DFT results

We ran r2SCAN+rVV10 on trigonal NbPtSTe3 [#156] and found that its unit-cell edge length a is 3.773 Å, its length of lattice vector c is 12.54 Å, its theoretical density is 7.548 g/cc and its ⟨dNN⟩ is 2.646 Å.

When tetragonal YbScRh2Te2 [#115] is calculated with r²SCAN, the unit-cell edge length a is 4.497 Å, the length of lattice vector c is 6.392 Å, the theoretical density is 8.723 g/cc, the ⟨dNN⟩ is 2.736 Å, the smallest first-neighbour distance of rhodium is 2.688 Å and the distance from Rh to its farthest first-shell neighbor is 2.833 Å.

We ran r²SCAN on rhombohedral Mo5Al2C2N [#166] (at 10 GPa) and found that its unit-cell edge length a is 2.937 Å, its length of lattice vector c is 48.75 Å, its theoretical density is 7.818 g/cc, its ⟨dNN⟩ is 2.228 Å, its smallest first-neighbour distance of molybdenum is 2.070 Å and its distance from Mo to its farthest first-shell neighbor is 2.154 Å.

When orthorhombic Y4CoCuS2 [#38] (+3% biaxial strain in the (001) plane) is calculated with r²SCAN, the unit-cell edge length a is 4.073 Å, the b-axis lattice constant is 3.964 Å, the length of lattice vector c is 21.66 Å, the theoretical density is 5.150 g/cc, the ⟨dNN⟩ is 2.678 Å and the smallest first-neighbour distance of copper is 2.490 Å.